Calculated properties

GGA-PBEsol gives Pt$_{3}$Au$_{2}$ intermetallic [#166] a density of electronic states g(E) within roughly 0.2 eV on either side of the Fermi level of 0.998 states/eV per atom.

MACE-MPA-0 (machine-learned potential) predicts that a neutral Cs vacancy in CsRbPtC2 [P3m1] (30-atom cell, from the pure elements) has a formation energy of 1.05 eV.

OFR2 predicts that a neutral copper-site vacancy (next to 12 Cu) in Cu$_{7}$Ge (copper germanide) [#225] (32-atom cell) has a density of electronic states g(E) within roughly 0.4 eV on either side of the Fermi level of 0.285 states/eV per atom.

rVV10 predicts that a sheet of Bi2 S3 Sb4 Te6 [#8] (1 layer) has an average electron effective mass of 0.13 m₀.

GGA-PBEsol predicts that Sc$_{2}$Co$_{3}$Ga intermetallic [#166] has a density of electronic states g(E) within roughly 0.4 eV on either side of the Fermi level of 1.262 states/eV per atom.

MS0 gives the As1 Cu1 Ga2 Te2(1 0 0) surface [#119] (4.2 Å film) a VBM depth below vacuum of 4.17 eV.

DFT-LDA predicts that S1 Se3 Sn1 Ti1 [#6] has a density of electronic states g(E) within roughly 0.2 eV on either side of the Fermi level of 0.316 states/eV per atom.

GGA-PBEsol predicts that the Sb5 Se1 Y6(0 1 0) surface [#12] (19.2 Å film) has a density of electronic states g(E) within roughly 0.2 eV on either side of the Fermi level of 0.311 states/eV per atom.